Computed values

clean, dimerized Si₀.₅Ge₀.₅(100) with p(2x2) dimer buckling, surface Si atom (bonded to Si and 2 Ge, and to N of the adsorbate; 0.5 Å below the adsorbate-free surface's top heavy atom) beside reacted Sn(NMe2)4 (split into C6H18N3Sn (on Ge and Si) and C2H6N (on Si)), surface coverage 0.82 nm⁻² by r²SCAN+rVV10 (remark: one random arrangement of the alloy; other products may be lower) => length of the Si–Si bond 2.36 Å, shortest Si-Ge bond distance 2.44 Å, Si-Ge bond length (max) 2.51 Å, substrate–adsorbate bond distance d(Si–N) 1.88 Å